c-elemental silicon, substitutional N impurity, charge 0, spin 1/2, about C3v symmetry, nucleus: Si with 4 Si at 2.35 Å, 3.73 Å from the atom with the most spin, mean of 3 alike by DD-PBE0 on HSE06 geometries => Voronoi spin population of the atom 0.035 electrons
4H-carborundum, Nb-for-Si substitution, at the k site of Si, total magnetic moment 0 μ_B for q = +1 and 1 μ_B for q = 0 by DD-r2SCAN (remark: such values missed their lab check) => spectral width of the emission at T = 0 K (e⁻ capture, initial q = +1) 0.34 eV, PL FWHM (0 K, hole capture, initial charge 0) 0.37 eV
bare CoSi₂(111) slab whose topmost trilayer is Si–Co–Si, Cl atom (bonded to Si and Co of the surface; one of 2 alike) of reacted Cl2 (split into 2 × Cl (on Co and Si)), adsorbate coverage of 0.91 per nm² by r2SCAN+rVV10 (remark: other products may be lower) => adsorbate–surface Cl–Si bond length 2.17 Å, adsorbate–surface Cl–Co bond length 2.39 Å, height along the surface normal, measured from the adsorbate-free slab's topmost heavy atom 1.7 Å
α-Al2O3 (R-3c), interstitial O, in its lowest form at each charge by HSE06 hybrid DFT (remark: not checked against measurements) => (+/0) defect level above the top of the valence band 1.22 eV, rate of change with pressure of ET − EV for the (+1/0) level -15 meV/GPa, d[EC − ε(+1/0)]/dP 66 meV/GPa
gas-phase dissociation Mo(NtBu)F⁻ → Mo(NtBu) + F⁻ by ωB97M-V//ωB97X-D3(BJ) (remark: not checked against measurements; a ground state's spin is unsure) => energy change on dissociation at 0 K 4.08 eV
P-doped 4H-SiC (P6₃mc, 1.0×10²¹ cm⁻³, 2.08% of C sites substituted), ordered array of neutral impurities on hexagonal (h) sites, 4 nearest-neighbor Si, pure host's r2SCAN lattice, local symmetry 3m, spin-orbit coupling neglected by r2SCAN meta-GGA (remark: not checked against measurements; another form is close in energy, and other methods may prefer it) => root-mean-square matrix element for electron scattering by dopants, multiplied by the cell volume, at wavevector transfer 1.18 Å⁻¹ and 0.00 eV from the band edge 45 eV Å³
the gas-phase ion-pair formation e⁻ + WO(NMe2)2 → WO(NMe2)⁺ + NMe2⁻ + e⁻ by PBE0-D3(BJ)//ωB97X-D3(BJ) (remark: not checked against measurements; a ground state's spin is unsure) => thermodynamic threshold energy at 0 K 10.84 eV
electron-induced dipolar dissociation of gaseous InI₂ into I⁻ and InI⁺ by ωB97M-V//ωB97X-D3(BJ) (remark: not checked against measurements) => thermodynamic threshold energy at 0 K 6.76 eV